Computed values

Compound & System & Functional & Remark & Result \\
\hline
amorphous In-Ga-Zn oxide (In:Ga:Zn = 1:4:1) & O atom (bonded to 2 Ga and 1 Zn; 3.95 Å from the defect) at interstitial H (charge -1; as a hydroxyl; nearest metals Ga at 2.4 Å, Ga at 2.4 Å, Ga at 2.5 Å, In at 2.7 Å and In at 2.9 Å) & HSE06 on r2SCAN geometries & such values missed their lab check; a learned potential made the glass; metals trap two of the electrons, and in HSE06 such forms are almost never as stable as charge +1; includes a lasting rearrangement of the glass; the sign means little, as η is near 1 & quadrupole coupling C_Q of ¹⁷O -5.87 MHz \\
In-Ga-Zn oxide (amorphous, 2:1:1 metal atomic ratio) & O atom (bonded to 2 In and 1 Ga at 1.89 to 2.08 Å), sample 6, generated by quenching, no defect introduced & r²SCAN & such values missed their lab check; a learned potential made the glass & quadrupole coupling C_Q of ¹⁷O 3.98 MHz; field-gradient asymmetry η 0.77 \\
amorphous Ga2O3 & O atom (bonded to 3 Ga at 1.82 to 1.92 Å) (the lower in coupling of 2 such), sample 2, generated by quenching, no defect introduced & LAK on r2SCAN geometries & such values missed their lab check; a learned potential made the glass & quadrupole coupling C_Q of ¹⁷O 4.66 MHz \\
a-GaZnO (Ga:Zn = 1:1) & O atom (bonded to 2 Ga and 2 Zn at 1.85 to 2.46 Å), sample 1, generated by quenching, no defect introduced & r²SCAN & such values missed their lab check; a learned potential made the glass & quadrupole coupling C_Q of ¹⁷O -2.96 MHz; field-gradient asymmetry η 0.73 \\
amorphous In-Ga oxide (In:Ga = 1:2) & O atom (bonded to 2 In and 2 Ga; 3.69 Å from the defect) at interstitial H (charge -1; as a hydroxyl; nearest metals In at 2.4 Å, In at 2.7 Å, In at 2.7 Å, In at 2.8 Å and In at 3.0 Å) & LAK on r2SCAN geometries & such values missed their lab check; a learned potential made the glass; it may ionize in a larger cell; metals trap two of the electrons, and in HSE06 such forms are almost never as stable as charge +1; includes a lasting rearrangement of the glass & quadrupole coupling C_Q of ¹⁷O 4.07 MHz \\
amorphous InGaZnO4 of low density (5.24 g/cm³) & O atom (neighbours Ga at 1.87 Å (which has 4 O), In at 2.03 Å (5 O), In at 2.19 Å (5 O); 2.39 Å from the defect) at an O vacancy (charge +2; the missing O was bonded to 1 In and 2 Zn; nearest metals Zn at 2.2 Å, In at 2.4 Å, Zn at 3.0 Å, Ga at 3.1 Å and Ga at 3.2 Å) & HSE06 on r2SCAN geometries & such values missed their lab check; a learned potential made the glass; the sign means little, as η is near 1 & quadrupole coupling C_Q of ¹⁷O -4.52 MHz; field-gradient asymmetry η 0.97 \\
In-Ga-Zn oxide (amorphous, 2:1:2 metal atomic ratio) & O atom (bonded to 3 In; 3.70 Å from the defect) at an O vacancy holding one H (charge +1; as H on metal; the missing O was bonded to 1 In and 2 Ga; nearest metals Ga at 2.1 Å, Ga at 2.4 Å, In at 2.7 Å, Zn at 3.2 Å and Zn at 3.2 Å) & r²SCAN & such values missed their lab check; a learned potential made the glass & quadrupole coupling C_Q of ¹⁷O 3.90 MHz; field-gradient asymmetry η 0.35 \\
a-GaZnO (Ga:Zn = 1:2) & O atom (bonded to 1 Ga and 3 Zn; 3.16 Å from the defect) at interstitial H (charge +1; as a hydroxyl; nearest metals Zn at 2.5 Å, Zn at 2.5 Å, Zn at 2.5 Å, Zn at 2.9 Å and Ga at 2.9 Å) & HSE06 on r2SCAN geometries & such values missed their lab check; a learned potential made the glass & quadrupole coupling C_Q of ¹⁷O 2.24 MHz \\
amorphous In-Ga oxide (In:Ga = 3:1) & O atom (bonded to 2 In and 1 Ga; to 3 In and 1 Ga without the defect; 3.80 Å from the defect) at an O vacancy holding one H (charge -1; as H on metal; the missing O was bonded to 3 In and 1 Ga; nearest metals In at 2.1 Å, Ga at 2.2 Å, In at 2.5 Å, In at 2.7 Å and In at 3.7 Å) & HSE06 on r2SCAN geometries & such values missed their lab check; a learned potential made the glass; it may ionize in a larger cell; metals trap two of the electrons, and in HSE06 such forms are almost never as stable as charge +1 & quadrupole coupling C_Q of ¹⁷O -4.05 MHz \\
a-GaZnO (Ga:Zn = 1:5) & O atom (bonded to 4 Zn; 2.76 Å from the defect) at interstitial H (charge -1; as a hydroxyl; nearest metals Zn at 2.5 Å, Zn at 2.5 Å, Zn at 2.6 Å, Zn at 2.6 Å and Zn at 3.1 Å) & HSE06 on r2SCAN geometries & such values missed their lab check; a learned potential made the glass; metals trap two of the electrons, and in HSE06 such forms are almost never as stable as charge +1; includes a lasting rearrangement of the glass & quadrupole coupling C_Q of ¹⁷O 3.59 MHz \\
In-Ga-Zn oxide (amorphous, 1:1:4 metal atomic ratio) & O atom (bonded to 1 Ga and 3 Zn; 3.86 Å from the defect) at interstitial H (charge -1; as H on metal; nearest metals Ga at 1.6 Å, Zn at 2.6 Å, Zn at 2.9 Å, Zn at 3.0 Å and Zn at 3.0 Å) & r²SCAN & such values missed their lab check; a learned potential made the glass; usually not the lowest form at this charge; the sign means little, as η is near 1 & quadrupole coupling C_Q of ¹⁷O -2.57 MHz; field-gradient asymmetry η 0.98 \\
In-Ga-Zn oxide (amorphous, 2:2:1 metal atomic ratio) & O atom (bonded to 4 In; 3.72 Å from the defect) at interstitial H (charge -1; as a hydroxyl; nearest metals Zn at 2.5 Å, In at 2.7 Å, In at 2.8 Å, Ga at 2.9 Å and Zn at 2.9 Å) & LAK on r2SCAN geometries & such values missed their lab check; a learned potential made the glass; it may ionize in a larger cell; metals trap two of the electrons, and in HSE06 such forms are almost never as stable as charge +1; includes a lasting rearrangement of the glass & quadrupole coupling C_Q of ¹⁷O -1.57 MHz \\
In-Ga-Zn oxide (amorphous, 5:1:6 metal atomic ratio) & O atom (bonded to 1 In and 3 Zn; to 2 In and 2 Zn without the defect; 2.62 Å from the defect) at an O vacancy (charge +2; the missing O was bonded to 1 In and 3 Zn; nearest metals Zn at 1.8 Å, Zn at 2.4 Å, Zn at 2.5 Å, Zn at 2.9 Å and In at 3.2 Å) & LAK on r2SCAN geometries & such values missed their lab check; a learned potential made the glass & quadrupole coupling C_Q of ¹⁷O -3.21 MHz \\
amorphous In2O3 & O atom (bonded to 3 In; 2.62 Å from the defect) at an O vacancy (charge +2; the missing O was bonded to 4 In; nearest metals In at 2.2 Å, In at 2.5 Å, In at 2.9 Å, In at 3.0 Å and In at 3.6 Å) & LAK on r2SCAN geometries & such values missed their lab check; a learned potential made the glass & quadrupole coupling C_Q of ¹⁷O 5.61 MHz \\
In-Ga-Zn oxide (amorphous, 1:3:2 metal atomic ratio) & O atom (bonded to 1 In and 2 Ga at 1.84 to 2.17 Å), sample 7, generated by quenching, no defect introduced & r2SCAN with semicore states & such values missed their lab check; a learned potential made the glass & quadrupole coupling C_Q of ¹⁷O 5.28 MHz \\
amorphous In-Ga-Zn oxide (In:Ga:Zn = 4:1:1) & O atom (bonded to 3 In and 1 Ga at 1.85 to 2.54 Å), defect-free, quenched sample 1 & r²SCAN & such values missed their lab check; a learned potential made the glass & quadrupole coupling C_Q of ¹⁷O -2.19 MHz; field-gradient asymmetry η 0.67 \\